Simulation summary

With ωB97M-V//r2SCAN+rVV10, we obtain for the reaction O-H* + SiH4 → O-SiH3* + H2 (first ligand exchange) on hydroxylated α-cristobalite SiO2(101) with 4.9 single silanols per nm² (A = 1.63 nm² per surface cell) (remark: not checked against measurements) an adsorption energy prior to reaction, negative for binding of -0.24 eV, a reaction energy ΔE, separated reactants → separated products of -0.88 eV, an energy change from separated reactants to products still adsorbed on the surface of -0.94 eV and a ΔE_des of the gaseous product of 0.06 eV. With r2SCAN+rVV10, we obtain for the reaction Si2H6(g) → SiH3* + SiH3* (dissociative adsorption) at two neighbouring atoms of a step's edge (bare Si and bare Si) on otherwise hydrogen-covered silicon (001)-(2×1) surface with SB steps in the nonrebonded configuration (A = 4.73 nm² per surface cell) (remark: not checked against measurements) an adsorption energy prior to reaction, negative for binding of -0.38 eV and an energy of reaction, from isolated reactants to product of -2.42 eV. Calculations on the reaction AsH3(g) → AsH2* + H* (dissociative adsorption) at the two atoms of one dimer (bare Si and bare Si) on clean Si0.75Ge0.25(001)-(2×1) (A = 2.41 nm² per surface cell) with HSE06-D3(BJ)//r2SCAN+rVV10 (remark: not checked against measurements; one random arrangement of the alloy) yield an adsorption energy prior to reaction, negative for binding of -1.17 eV and an energy of reaction, from isolated reactants to product of -2.53 eV. With rev-vdW-DF2//r2SCAN+rVV10, we obtain for the ligand transfer F* + Al(CH3)3 → CH3* + AlF(CH3)2, which hands CH3 to a top Al atom (originally bonded to 4 F and 2 O) on amorphous AlOF (surface area of 1.39 nm² per cell) (remark: not checked against measurements; one site of one small amorphous model; the starting site has a lower form) a pre-reaction adsorption energy, negative for a bound state of -1.28 eV and an overall reaction energy, separated reactants to separated products of 0.19 eV. Calculations on the etch step HCl(g) → Cl (on 1 Hf) + H (on 1 O) (HCl splitting its H-Cl bond, starting over Hf and O) on surface-hydroxylated m-HfO2(-111), θ(terminal OH) = 2.3 nm⁻², θ(bridging OH) = 2.3 nm⁻² (surface area of 1.31 nm² per cell) with rev-vdW-DF2//r2SCAN+rVV10 (remark: not checked against measurements) yield a pre-reaction adsorption energy, negative for a bound state of -0.51 eV and a reaction energy referenced to the separated reactants of -1.46 eV. Calculations on the reaction Si2H6(g) → SiH3* + SiH3* (dissociative adsorption; the two halves go to the two atoms of one dimer) at whichever two nearby dimer atoms give the lowest path (bare Ge and bare Ge) on clean Ge(001)-2×1, strained by −1.5% in its plane (2.48 nm² cell) with RPBE//r2SCAN+rVV10 (remark: not checked against measurements) yield an adsorption energy prior to reaction, negative for binding of 0.44 eV and an energy of reaction, from isolated reactants to product of -1.01 eV. Calculations on the reaction O-Mg(C5H5)* + H2O → O-Mg(OH)* + CpH (co-reactant's ligand exchange; following O-H* + MgCp2 → O-Mg(C5H5)* + CpH; the grafted Mg is bonded to one O and two OH of the surface) on hydroxylated (111) surface of MgO with 13.1 bridging OH nm⁻² (A = 0.91 nm² per surface cell) with RPBE//r2SCAN+rVV10 (remark: not checked against measurements) yield an adsorption energy prior to reaction, negative for binding of -0.21 eV, a reaction energy ΔE, separated reactants → separated products of -0.08 eV, an energy change from separated reactants to products still adsorbed on the surface of 0.24 eV and a ΔE_des of the gaseous product of -0.32 eV. With HSE06-D3(BJ)//r2SCAN+rVV10, we obtain for the reaction SiH2Cl2(g) + H* → SiH2Cl* + HCl(g) (exchange with a surface group; the two bonds swap partners) at a surface C atom on 4H-SiC(000-1) with hydrogen surface termination (in-plane supercell area of 0.98 nm²) (remark: not checked against measurements) an adsorption energy prior to reaction (negative values indicate binding) of -0.42 eV, an overall reaction energy ΔE (isolated reactants → isolated products) of 0.28 eV, a relative energy of the adsorbed product state before desorption (separated reactants = 0) of -0.03 eV and an energy required to desorb the gaseous product of 0.32 eV. Calculations on the ligand transfer F* + Sn(acac)2 → acac* + SnF(acac), which hands acac to a top Si atom (originally bonded to 3 N and 1 F) on β-Si3N4(0001) surface terminated with 6.0 F and 6.0 NH per nm² (surface area of 1.50 nm² per cell) with RPBE//r2SCAN+rVV10 (remark: not checked against measurements) yield a pre-reaction adsorption energy, negative for a bound state of 0.44 eV, a reaction energy with products still adsorbed, relative to the separated reactants of 1.63 eV and a reaction energy with the surface in its lowest-energy configuration found, separated reactants to separated products of 0.82 eV. With HSE06-D3(BJ)//r2SCAN+rVV10 with a CCSD(T) cluster correction, we obtain for the etch step (*Si)2Si(OH)2 + H2O(g) → (*Si)Si(OH)3 + *SiH (H2O breaking the Si-Si back bond; once the site has reacted with 1 H2O) on H/Si0.5Ge0.5(100)-(2×1) at a coverage of one H on each dimer atom (scission of the 2.36 Å bond at the Si center initially coordinated by O (1.64 Å), O (1.65 Å), Si (2.36 Å) and Si (2.36 Å), 1.22 nm² cell) (remark: not checked against measurements; one random arrangement of the alloy) a pre-reaction adsorption energy (negative = favorable) of -0.48 eV and a ΔE_rxn from isolated reactants to product of -0.92 eV. With HSE06-D3(BJ)//r2SCAN+rVV10, we obtain for the etch step HF(g) → F (on 1 Mo) + H (on 2 Mo) (HF splitting its H-F bond, starting over Mo and S) on monolayer MoS2, with one top S in 16 missing (simulation cell of 1.40 nm²) (remark: not checked against measurements) a pre-reaction adsorption energy (negative = favorable) of -0.23 eV and a ΔE_rxn from isolated reactants to product of 0.01 eV. Calculations on the reaction O-H* + Hf(NMe2)4 → O-Hf(NMe2)3* + HNMe2 (first ligand exchange) on hydroxylated monoclinic ZrO2(001), with 7.5 bridging OH per nm² (1.07 nm² cell) with HSE06-D3(BJ)//r2SCAN+rVV10 (remark: not checked against measurements; crowded by its periodic images) yield an adsorption energy prior to reaction, negative for binding of -2.36 eV. Calculations on the etch step CH3F(g) → CH3 (on 3 Ti) + F (on 3 Ti) (CH3F breaking its C-F bond) on clean Ti(0001) surface (surface area of 1.19 nm² per cell) with RPBE//r2SCAN+rVV10 (remark: not checked against measurements; its electronic state is in doubt; r2SCAN+rVV10's magnetism here may be an artefact) yield a pre-reaction adsorption energy, negative for a bound state of 0.00 eV and a reaction energy referenced to the separated reactants of -3.41 eV. Calculations on the ligand transfer F* + TiCl4 → Cl* + TiFCl3, which hands Cl to a top Al atom (originally bonded to 3 O and 3 F) on (0001) surface of fluorinated α-Al2O3, 15.3 F atoms/nm² (surface area of 1.37 nm² per cell) with RPBE//r2SCAN+rVV10 (remark: not checked against measurements) yield a pre-reaction adsorption energy, negative for a bound state of 0.19 eV and a reaction energy with the surface in its lowest-energy configuration found, separated reactants to separated products of 1.05 eV. Calculations on the reaction Al(CH3)3(g) → Al(CH3)2* + CH3* (dissociative adsorption; Al(CH3)2 goes to the N atom and CH3 to the Al atom) at two bonded surface atoms (bare Al and bare N) on AlN(11-20) clean surface (A = 1.07 nm² per surface cell) with r2SCAN+rVV10 (remark: not checked against measurements) yield an adsorption energy prior to reaction, negative for binding of -3.02 eV. Calculations on the ligand transfer O* + COCl2 → O-COCl* + Cl*, which hands Cl to a top Mo atom (originally bonded to 6 O) on MoO3(010) (α phase, bare surface) (surface area of 1.29 nm² per cell) with HSE06-D3(BJ)//r2SCAN+rVV10 (remark: not checked against measurements; the slab may be too thin) yield a pre-reaction adsorption energy, negative for a bound state of -0.32 eV and a reaction energy referenced to the separated reactants of 0.52 eV.